Calculated properties

compound & symmetry & system & method & remark & calculated band gap E_g [eV] \\
\hline
HfGaS2 & R-3m, no. 166 & - & optB88-vdW & - & 0.00 \\
LuNiSb & F-43m, no. 216 & using the ScNiSb cell parameters & DFT-PBEsol & - & 0.23 \\
Au8AgSn2 & C2/m, no. 12 & - & DFT-PBEsol & - & 0.00 \\
Ti6PtIn & Pm-3, no. 200 & under 6 GPa pressure & rev-vdW-DF2 & - & 0.00 \\
CdBe4S3Te2 & Imm2, no. 44 & - & DFT-PBEsol & - & 0.73 \\
Zr2Ti5C3N4 & R3m, no. 160 & under biaxial strain of +2.4% in the (0001) plane, other dimensions fixed & TASK & - & 0.00 \\
InGa3Al4N2P6 & Cm & - & HSE12s & - & 0.00 \\
Mn3FeCo2Ni6 & Pmm2, no. 25 & (001) plane strained biaxially by +1% & DFT-r2SCAN & doubtful: it relaxed to a cell whose proportions differ from the given one's by over 8% & 0.00 \\